DFT results

1. NbMoSe₃Te (P3̄m1): r2SCAN+rVV10 cell parameter a 3.437 Å, unit cell dimension c 26.62 Å
2. V₈Cr (I4/mmm): DFT-r2SCAN cell parameter a 8.903 Å, unit cell dimension c 2.955 Å, ρ_calc 6.515 g/cm3, ⟨dNN⟩ 2.538 Å, minimum interatomic distance 2.522 Å
3. AgCuZn₂ (I4̄m2): DFT-r2SCAN cell parameter a 3.724 Å, unit cell dimension c 8.112 Å, ρ_calc 8.921 g/cm3, ⟨dNN⟩ 2.633 Å, minimum interatomic distance 2.633 Å
4. FePt₂Ni (P4/mmm), Mn_Ni center, site fraction 1/8: DFT-PBEsol cell parameter a 3.816 Å, unit cell dimension c 3.642 Å, mean dopant-site bond length (CN = 12) 2.675 Å, relative change in volume per atom 0.493 %
5. Mg₃Cd₃S₂Te₄ (P1), Sb_Te center (site 3 of 4), site fraction 1/12: DFT-r2SCAN cell parameter a 4.372 Å, b lattice parameter 8.911 Å, unit cell dimension c 9.872 Å, mean dopant-site bond length (CN = 4) 2.773 Å, relative change in volume per atom -0.077 %
6. TiGeO₄ (Pmmm): DFT-r2SCAN cell parameter a 2.902 Å, b lattice parameter 6.392 Å, unit cell dimension c 6.396 Å
7. RbHg₂F₅ (Immm), Cu_Hg center, site fraction 1/10: DFT-r2SCAN cell parameter a 3.600 Å, b lattice parameter 5.884 Å, unit cell dimension c 11.94 Å, mean dopant-site bond length (CN = 7) 2.241 Å, relative change in volume per atom -1.262 %
8. Nb₄Co₅Sb₅ (I4̄), Zr_Nb center, site fraction 1/8: DFT-PBEsol cell parameter a 9.249 Å, unit cell dimension c 5.901 Å, mean dopant-site bond length (CN = 4) 2.567 Å, relative change in volume per atom 0.968 %
9. MnFe₅Al₆ (Cmmm): DFT-PBEsol cell parameter a 4.027 Å, b lattice parameter 12.11 Å, unit cell dimension c 5.751 Å, ρ_calc 5.873 g/cm3, ⟨dNN⟩ 2.445 Å, minimum interatomic distance 2.431 Å
10. ScTl₂BiS₄ (P2/m), P_S center (6-fold site), site fraction 1/16: DFT-r2SCAN cell parameter a 6.952 Å, b lattice parameter 3.938 Å, unit cell dimension c 7.679 Å, mean dopant-site bond length (CN = 6) 2.888 Å, relative change in volume per atom -0.960 %
11. MnCo2Sn (Fm-3m), Ga substituting for Co, 6.25% Ga: DFT-PBEsol cell parameter a 5.934 Å, mean dopant-site bond length (CN = 8) 2.629 Å, relative change in volume per atom 1.704 %
12. Sc₃TiIr₄ (P4/mmm): DFT-r2SCAN cell parameter a 3.109 Å, unit cell dimension c 13.42 Å, ρ_calc 12.18 g/cm3, ⟨dNN⟩ 2.724 Å, minimum interatomic distance 2.668 Å
13. LaCr₄Se₈ (R3̄m), vanadium atom occupying a Cr lattice site (site 2 of 2), site fraction 1/8: DFT-PBEsol cell parameter a 7.213 Å, unit cell dimension c 20.29 Å, mean dopant-site bond length (CN = 6) 2.533 Å, relative change in volume per atom 0.007 %
14. ScZrAl (I4mm), Ta_Zr center, site fraction 1/9: DFT-r2SCAN cell parameter a 3.160 Å, unit cell dimension c 12.43 Å, mean dopant-site bond length (CN = 12) 3.054 Å, relative change in volume per atom -1.298 %
15. Rb₄KNaSb₂ (P6̄m2), Sn_Sb center (next to 3 K and 8 Rb), site fraction 1/8: DFT-r2SCAN cell parameter a 5.984 Å, unit cell dimension c 11.61 Å, mean dopant-site bond length (CN = 11) 3.867 Å, relative change in volume per atom 1.463 %
16. ZrTi2Pt9 (P4/mmm), Cr substituting for Ti, 1 in 4: DFT-r2SCAN cell parameter a 3.955 Å, unit cell dimension c 11.85 Å, mean dopant-site bond length (CN = 12) 2.793 Å, relative change in volume per atom -0.185 %